First-principles data

Q: What does TPSS give for Ti2CAs (No. 160)?
A: The formation energy is -1.0 eV/atom.